Computed values

| Compound | Space group | System | Theory | Remark | Result |
|---|---|---|---|---|---|
| ordered In0.5Ga0.5S0.5Te0.5 | R3m | sheet, number of layers: 3 | r2SCAN+D3(BJ)-ATM+SOC | - | hole effective mass (harmonic mean over directions) 0.189 m0 |
| Zr3Pd4As4 | I-42m | - | PBEsol | - | hole effective mass (harmonic mean over directions) 0.361 m0 |
| Ca2Zr3O8 | C2/m | - | LDA | doubtful | hole effective mass (harmonic mean over directions) 1.964 m0 |
| CsRbPdSe2 | Imm2 | - | r2SCAN+SOC | - | hole effective mass (harmonic mean over directions) 1.283 m0 |
| ordered AgInS0.5TeSe0.5 | C2 | - | TM | doubtful: this method may have relaxed the cell to another structure than the given one | hole effective mass (harmonic mean over directions) 0.236 m0; ΔH_mix relative to Ag2In2STe3 (C2) and Ag2In2SSe3 (C2) 5.333 meV per atom |
| ordered Al0.75Ga0.25Te0.25Se0.25S0.5 | Cm | - | r2SCAN+D3(BJ) | doubtful | hole effective mass (harmonic mean over directions) 0.305 m0 |
| lithium hexafluoroplumbate | P-31m | - | vdW-DF3-opt2 | doubtful | hole effective mass (harmonic mean over directions) 5.747 m0 |
| SrAs2Se2S2 | P1 | - | PBEsol | doubtful | hole effective mass (harmonic mean over directions) 1.029 m0 |
| ordered In0.25Al0.625Ga0.125Sb0.25As0.75 | Fmm2 | - | PBEsol | - | hole effective mass (harmonic mean over directions) 0.139 m0; ΔH_mix relative to InAl3SbAs3 (Pmm2) and InGa3SbAs3 (Pmm2) -2.131 meV per atom |
| Ti3Pt2NiGe3 | Imm2 | - | PBEsol | - | hole effective mass (harmonic mean over directions) 0.816 m0; GH 70.58 GPa; E_Hill 185.2 GPa; polycrystalline Poisson's ratio ν (Hill average) 0.312; polycrystalline longitudinal elastic wave velocity vl 5.322 km s⁻¹; transverse sound velocity vt of the polycrystalline aggregate 2.784 km s⁻¹ |
| Hg3InGa2Te3I3 | P31m | - | HSE06+D3(BJ) | - | hole effective mass (harmonic mean over directions) 0.304 m0; GH 14.30 GPa; E_Hill 36.28 GPa; Γ-point frequency of the computational cell's topmost phonon branch 250.9 cm⁻¹; ΔH_mix relative to HgGaTeI (P3m1) and HgInTeI (P3m1) 0.473 meV per atom; polycrystalline Poisson's ratio ν (Hill average) 0.269 |
| LiAg3Lu4Te8 | P-3m1 | - | SCAN+rVV10 | - | hole effective mass (harmonic mean over directions) 0.216 m0; ΔH_mix relative to LiLuTe2 (P-3m1) and AgLuTe2 (P-3m1) 1.992 meV per atom |